DFT results

DFT-PBEsol gives monoclinic InGaS₂ (space group C2/c) (remark: without LO-TO splitting) a top optical phonon of 376 cm⁻¹.
DFT-HSE06 gives monoclinic HfNb₄ (space group C2/m) (remark: without LO-TO splitting) a top optical phonon of 180 cm⁻¹.
DFT-r2SCAN predicts that monoclinic In₂GaAlP₄ (space group Cm) (-3.6% biaxial strain in the (100) plane, other dimensions held) (remark: without LO-TO splitting) has a top optical phonon of 459 cm⁻¹.
GAM gives monoclinic In₃GaN₂As₂ (space group Cm) (+0.5% biaxial strain in the (010) plane) (remark: without LO-TO splitting) a top optical phonon of 459 cm⁻¹.
DFT-HSE06 predicts that orthorhombic MgHfO₃ (space group Cmcm) (remark: without LO-TO splitting) has a top optical phonon of 705 cm⁻¹.
PET-OMAD-S (machine-learned potential) gives orthorhombic In₅P₂As₂Sb (space group Imm2) (remark: without LO-TO splitting) a top optical phonon of 310 cm⁻¹.
DFT-r2SCAN gives hexagonal Sn₂CGe (space group P6₃mc) (-3.6% biaxial strain in the (10-10) plane) (remark: without LO-TO splitting) a top optical phonon of 587 cm⁻¹.
CHGNet 0.3.0 (machine-learned potential) gives Pt8NiPd (space group P4/m) (-0.8% biaxial strain in the (001) plane) (remark: without LO-TO splitting) a top optical phonon of 147 cm⁻¹.
MACE-MPA-0 (machine-learned potential) predicts that tetragonal RuNiGe₂ (space group P4/mmm) (remark: without LO-TO splitting) has a top optical phonon of 205 cm⁻¹.
DFT-PBEsol gives trigonal SrCa₂F₆ (space group P3̄1m) (+1.6% biaxial strain in the (0001) plane, other dimensions held) (remark: without LO-TO splitting) a top optical phonon of 368 cm⁻¹.
PET-OMat-S (machine-learned potential) gives Mg2Hg2S3Te (space group Cmmm) (remark: without LO-TO splitting) a top optical phonon of 218 cm⁻¹.
SG4 gives GeSiCSn (space group Cc) (at 10 GPa) (remark: without LO-TO splitting) a top optical phonon of 848 cm⁻¹.
DFT-r2SCAN gives tetragonal HfZrCO (space group P4/mmm) (remark: without LO-TO splitting) a top optical phonon of 543 cm⁻¹.
PET-MAD-S 1.6 (machine-learned potential) predicts that monoclinic Sr₂Cd₄AlInSi₂ (space group C2) (remark: without LO-TO splitting) has a top optical phonon of 316 cm⁻¹.
r²SCAN+D3(BJ) gives cubic Na₂SrOsO₆ (space group Fm3̄m) (remark: without LO-TO splitting) a top optical phonon of 892 cm⁻¹.
DFT-PBEsol predicts that Si (space group Ia-3) (remark: without LO-TO splitting) has a top optical phonon of 456 cm⁻¹. Experimentally, Si (Fd-3m) has a highest zone-centre phonon of 520 cm⁻¹ (Raman scattering).
DFT-PBEsol gives CsCl-type ScPt (remark: without LO-TO splitting) a top optical phonon of 169 cm⁻¹.
N12 gives rock-salt TaC (space group Fm3̄m) (+1.5% uniaxial strain along [111]) (remark: without LO-TO splitting) a top optical phonon of 587 cm⁻¹.
DFT-PBEsol gives trigonal Hg₄SiGe₃Te₄ (space group P3m1) (remark: without LO-TO splitting) a top optical phonon of 227 cm⁻¹.
DFT-HSE06 gives hexagonal V₃N (space group P6₃22) (remark: without LO-TO splitting) a top optical phonon of 702 cm⁻¹.
DFT-r2SCAN predicts that monoclinic In₂Te (space group C2/m) (-3% biaxial strain in the (001) plane) (remark: without LO-TO splitting) has a top optical phonon of 131 cm⁻¹.
DFT-HSE06 gives MnFe2Pb3 (space group Cmmm) (remark: without LO-TO splitting) a top optical phonon of 217 cm⁻¹.
vdW-DF3-opt1 gives tetragonal XeF₂ (space group I4/mmm) (remark: without LO-TO splitting) a top optical phonon of 473 cm⁻¹.
DFT-PBEsol predicts that trigonal In₅AlN₆ (space group P3m1) (remark: without LO-TO splitting) has a top optical phonon of 730 cm⁻¹.